Simulation summary

| Compound | Symmetry | Functional | Bulk modulus K [GPa] |
|---|---|---|---|
| Rb₄P₂Se₉ | C2/c, monoclinic | r2SCAN+rVV10 | 16 |
| NiV2O6 | P-1 | r2SCAN+U+rVV10 | 114 |
| Mg₃HgTe₄ | P4̄3m, cubic | r2SCAN+rVV10 | 40 |
| ZrTaC₂ | R3̄m, rhombohedral | PBEsol | 290 |
| Rh₄ZnSi₂ | I4/mmm, tetragonal | r2SCAN | 226 |
| zinc aluminum sulfide | Fd3̄m, cubic | r2SCAN+rVV10 | 97 |
| Ti₃InO | Pm3̄m, cubic | r2SCAN | 138 |
| CsGaSe3 | P21/c | r2SCAN+rVV10 | 15 |
| HoPtGe₂ | Immm, orthorhombic | r2SCAN | 126 |
| V₃GaN | Cmcm, orthorhombic | PBEsol | 204 |
| SnGeTe2 | Pm | r2SCAN+rVV10 | 35 |
| CuPt-ordered GaAlAs₂ | - | r2SCAN | 74 |